Simulation summary

In1 O4 V1 (space group Cmcm, no. 63), +2% biaxial strain in the (001) plane | HSE06 (remark: doubtful) | orientationally averaged effective hole mass (harmonic average) 1.577 mₑ
SnBr2I2 (space group C2/c), at 1 GPa | LDA (remark: doubtful) | orientationally averaged effective hole mass (harmonic average) 1.617 mₑ
Br1 C3 N1 (space group P21/m, no. 11), at 3 GPa | GLLB-SC (remark: doubtful) | orientationally averaged effective hole mass (harmonic average) 1.334 mₑ
thortveitite-type Zn2V2O7, +1.8% shear strain between [010] and [100] | optB88-vdW | orientationally averaged effective hole mass (harmonic average) 1.998 mₑ